DFT results

Task: estimate the r2SCAN+rVV10 result for an In atom (bonded to 2 Si of the surface) of reacted InCl3 (split into In (on Si) and 3 × Cl (on Si)) on bare Si(100) slab with p(2×2) dimer buckling (coverage 0.85 per nm²) (remark: other products may be lower).
Answer: min. In-Si bond length (to surface) 2.69 angstrom, longest adsorbate–surface In–Si bond 2.70 angstrom and height relative to the topmost heavy atom of the surface before adsorption 1.4 angstrom